Q: What does r²SCAN give for K diffusion via vacancies in zirconium disilicide (Cmcm) (replacing Si, paired with a vacancy on the Si sublattice, axis lengths c < a < b) (remark: not checked against measurements)?
A: The E_b(solute–vacancy), with E_b > 0 for attraction is 0.97 eV.